{"formula": "TaNbCN", "sg": "P3m1", "xc": "GGA-PBE", "density of states within about 0.4 eV of the Fermi level [states/eV per atom]": 0.485}
{"formula": "Sn2TiSe6", "case": "Al substitutional on Sn in a sheet, 1-in-6 replacement", "xc": "RPBE", "work function [eV]": 5.8}
{"formula": "tetragonal Sc2AlN3", "sg": "No. 139", "case": "(001) face, slab thickness = 6.5 Å", "xc": "GGA-PBEsol", "ionization energy [eV]": 2.8}
{"formula": "trigonal InBNP", "sg": "No. 156", "case": "(11-20) face, slab thickness = 8.4 Å", "xc": "HSE03", "electron affinity [eV]": 4.2}
{"formula": "orthorhombic PdPtGeSi", "sg": "No. 26", "case": "(010) face, slab thickness = 18.3 Å", "xc": "GGA-PBEsol", "mean distance to the nearest neighbour [Å]": 2.444, "distance between the film's outermost nuclei [Å]": 16.99, "shortest distance between two atoms [Å]": 2.362}
{"formula": "Pt3TeSe5", "sg": "P3m1", "case": "Cl substituting for Se (site 4 of 5), 5% Cl", "xc": "r2SCAN+D3(BJ)", "lattice constant a [Å]": 3.789, "lattice constant c [Å]": 15.55, "mean distance from the doped site to its 3 nearest neighbours [Å]": 2.587, "change in volume per atom [%]": 0.275}
{"formula": "C40 CrSi2", "case": "neutral vacant Cr site, 27-atom supercell, Cr-rich conditions", "xc": "SevenNet-l3i5+D3(BJ) (machine-learned potential)", "formation energy [eV]": 2.3}
{"formula": "trigonal RbCs5Cl6", "sg": "No. 164", "xc": "GGA-PBEsol", "shear modulus (Hill average) [GPa]": 6.86, "Young's modulus (Hill average) [GPa]": 17.86, "elastic constant C11 [GPa]": 23.56, "elastic constant C12 [GPa]": 8.75, "elastic constant C13 [GPa]": 12.36}
{"formula": "tetragonal ordered Si0.75Ge0.25", "sg": "No. 115", "xc": "PET-OMat-S (machine-learned potential)", "energy of mixing from Ge and Si in the Fd-3m structure [meV/atom]": 15.22}
{"formula": "orthorhombic GaTeCl", "sg": "No. 58", "case": "2D sheet, 3-layer-thick film", "xc": "r2SCAN+D3(BJ)", "electron effective mass [electron masses]": 0.31}
{"formula": "SnHfO4", "case": "(010)-oriented film, film thickness ca. 10 Å, Miller indices {110} in the underlying tetragonal lattice, S substitution at the outermost O positions", "xc": "GGA-PBE", "computed band gap [eV]": 0.0}
{"formula": "Al8Te4SeS3", "case": "neutral Se-on-Te antisite (site 1 of 2) in a sheet, 32-atom cell", "xc": "MS2", "computed widest gap near the Fermi level [eV]": 1.690, "computed gap between filled and empty levels [eV]": 1.690}